Compound  Space group  System  measured  Theory  Remark  Result
CaGa2Si2  P6_3/mmc, hexagonal  -  -  HISS  -  calculated electronic band gap 0.00 eV
YPd2Al3  P6/mmm  +1.5% biaxial strain in the (10-10) plane  -  PET-OMat-S (machine-learned potential)  -  volume 18.1 A^3/atom
HfNiBi  F-43m  -1.5% biaxial strain in the (110) plane  -  r²SCAN  -  volume 19.7 A^3/atom
GeB  Iba2, orthorhombic  in the unit cell of GeC  -  SG4  -  N(E) within ~0.2 eV of EF 0.300 states/eV per atom
Sr2MnZnO2Se2  Cm, monoclinic  -  -  r2SCAN+rVV10  -  enthalpy of formation -2.07 eV/atom
Cu2Te  C2/m  -  -  rVV10  -  volume 19.6 A^3/atom
Sr4GeS5  I4, tetragonal  under 4 GPa  -  HSE  without LO-TO splitting  highest optical phonon frequency at Γ 270 1/cm
V4Rh4Ga2BiSb  I-4  on the lattice of Nb4Rh4Ga2BiSb  -  DFT-LDA  -  calculated smallest valence-to-conduction band gap at the same k-point 0.163 eV
Pt2Al3  I4/mmm, tetragonal  -  -  BEEF-vdW  -  volume 15.2 A^3/atom
Heusler ScPd2Sn  -  ε = +3% along [001], all other strain components zero  -  GGA-PBEsol  -  (ρλ)_ab 14.28 10⁻¹⁶ Ω m²; ρλ along the c-axis 13.64 10⁻¹⁶ Ω m²; strain energy 7.220 meV/atom; applied uniaxial stress (σ > 0 for tension) 4.359 GPa
La4Te2Se2HF3  Cm, monoclinic  -  -  PET-MAD-S 1.6 (machine-learned potential)  -  polycrystalline shear wave velocity 2.433 km/s; ΘD (elastic) 285.7 K
Al6As5Sb  P3m1  +3% biaxial strain in the (0001) plane  -  r²SCAN  -  lowest zone-center optical phonon frequency (negative if imaginary) 44.13 1/cm; direction-averaged lattice contribution to the thermal conductivity at 300 K 39.41 W/m·K; κ_lat ⊥ c at 300 K 47.88 W/m·K; isotropic average of the lattice thermal conductivity tensor at 300 K in the absence of isotopic disorder 39.77 W/m·K
Rb2NaIrCl6  Fm-3m, cubic  -  -  DFT-LDA  -  conduction-band effective mass 0.61 m_0
MgLu3O  Pm-3m  -  -  r²SCAN  -  volume 20.5 A^3/atom
Na2CdSnSeS3  P1, triclinic  -  -  HSE  -  calculated electronic band gap 2.84 eV
ZnInAsSe  R3m, rhombohedral  (0001) biaxial strain, ε∥ = +1%, ε⊥ = 0  -  HSE  -  calculated smallest valence-to-conduction band gap at the same k-point 0.929 eV; strain energy 1.972 meV/atom; direction-averaged in-plane stress σip (positive for tension) 1.371 GPa
B2CTe  I-42d, tetragonal  -  -  GGA-PBEsol  -  lowest zone-center optical phonon frequency (negative if imaginary) 173.1 1/cm
CrB-type VB  -  biaxially strained by +1.2% in the (100) plane  -  r²SCAN  -  N(E) within ~0.2 eV of EF 0.301 states/eV per atom; ⟨vF⟩ 4.096 10⁵ m/s; strain energy 5.257 meV/atom; direction-averaged in-plane stress σip (positive for tension) 7.674 GPa
Ni4SnSiO8  F-43m, cubic  under 2 GPa  -  r²SCAN  without LO-TO splitting  highest optical phonon frequency at Γ 778 1/cm
Co5Al  Cmmm, orthorhombic  -  -  GGA-PBEsol  -  enthalpy of formation -0.13 eV/atom
Zr2Te4SeS  Pm, monoclinic  -  -  DFT-LDA  doubtful: it includes the strain energy of another functional's geometry  enthalpy of mixing ΔH_mix from the P21/m end members ZrTe2S and ZrTe2Se 0.169 meV/atom
SiSe2  I-42d  -  SiSe2 (phase not stated): band gap = 2.4 eV  DD-RSH-CAM  -  calculated electronic band gap 3.72 eV
ScTiP  P4/nmm, tetragonal  -  -  GGA-PBEsol  -  volume 16.1 A^3/atom
RuNi7  Fm-3m, cubic  -  -  GGA-PBEsol  -  net magnetization 0.52 Bohr magnetons per atom
Ca2VO4  Fd-3m, cubic  -  -  SOGGA  -  enthalpy of formation -2.67 eV/atom
Ba2CaTaSe6  C2/m, monoclinic  -  -  OFR2  -  volume 28.1 A^3/atom
GaAl3As2BiSb  Cm  -  -  r²SCAN  -  ρ 4.934 g/cm3; avg. NN distance rNN 2.526 angstrom; lattice parameter along the a axis 14.03 angstrom; lattice parameter b 4.214 angstrom; length of lattice vector c 7.296 angstrom; angle between the a and c axes of the conventional cell 99.98 degrees
NbRh3  Pm-3m, cubic  biaxially strained by -1.5% in the (110) plane  -  HSE  -  lowest zone-center optical phonon frequency (negative if imaginary) 145.5 1/cm
CuAu-ordered InGaSb2  -  1/1 SL  Ga0.5In0.5Sb (alloy, F-43m): band gap = 0.43 eV  DFT-LDA  -  calculated electronic band gap 0.00 eV
In3GaSeS3  Pm, monoclinic  biaxially strained by -1% in the (001) plane  -  HSE  -  volume 25.3 A^3/atom
InPdAu6  I4/mmm, tetragonal  -  -  TM  -  calculated electronic band gap 0.00 eV
Ga2Al2P3As  P3m1, trigonal  -  -  r2SCAN+SOC  -  enthalpy of formation -0.60 eV/atom